{"compound": "SnGe15", "space_group": "Cm", "system": "P(Ge) defect (site 9 of 15), on 1 of 30 sublattice sites", "method": "r2SCAN", "remark": "doubtful", "mean density of states in a window of roughly ±0.4 eV centred on EF [states/eV per atom]": 0.129}
{"compound": "In3Te4", "space_group": "Fd-3m", "system": "Te(In)× defect (6-fold site), 28 atoms/cell", "method": "PBE", "mean density of states in a window of roughly ±0.4 eV centred on EF [states/eV per atom]": 0.410}
{"compound": "IrPt3Si4", "space_group": "Pm", "system": "Ga substituting for Pt (site 2 of 3), 8.33% Ga", "method": "BLYP", "mean density of states in a window of roughly ±0.4 eV centred on EF [states/eV per atom]": 0.241}
{"compound": "BaZrAg2Sb4", "space_group": "P4mm", "system": "W(Zr) defect, on 1 of 4 sublattice sites", "method": "PBEsol", "mean density of states in a window of roughly ±0.4 eV centred on EF [states/eV per atom]": 0.415}
{"compound": "Sn3SiGe4", "space_group": "P-43m", "system": "Al(Sn) defect, on 1 of 12 sublattice sites", "method": "LDA", "remark": "doubtful", "mean density of states in a window of roughly ±0.4 eV centred on EF [states/eV per atom]": 0.129}
{"compound": "Ti2AlN", "space_group": "P63/mmc", "system": "C(i)× defect, 32 atoms/cell", "method": "PBE", "mean density of states in a window of roughly ±0.4 eV centred on EF [states/eV per atom]": 0.478}
{"compound": "SrAl4", "space_group": "I4/mmm", "system": "Ba substituting for Sr, 1 in 5", "method": "WC", "mean density of states in a window of roughly ±0.4 eV centred on EF [states/eV per atom]": 0.298}
{"compound": "Nb5Se4", "space_group": "I4/m", "system": "v(Nb)× defect (12-fold site), 27 atoms/cell", "method": "PBEsol", "mean density of states in a window of roughly ±0.4 eV centred on EF [states/eV per atom]": 0.556}
{"compound": "alpha-Al", "system": "O(i)× defect, 27 atoms/cell", "method": "r2SCAN", "mean density of states in a window of roughly ±0.4 eV centred on EF [states/eV per atom]": 0.356}
{"compound": "Ti3W2Si3", "space_group": "P63/mcm", "method": "PW91", "remark": "doubtful: the average over energy may be far from the value at the Fermi level itself, and can even change the other way", "mean density of states in a window of roughly ±0.4 eV centred on EF [states/eV per atom]": 0.689}
{"compound": "HfTiTa2O8", "space_group": "I4/mmm", "method": "PBE", "remark": "doubtful", "mean density of states in a window of roughly ±0.4 eV centred on EF [states/eV per atom]": 0.497, "spin polarisation near the Fermi level [%]": 83.12}
{"compound": "PtAu", "space_group": "P-6m2", "system": "Hg(Au) defect, on 1 of 18 sublattice sites", "method": "PBEsol", "mean density of states in a window of roughly ±0.4 eV centred on EF [states/eV per atom]": 0.554}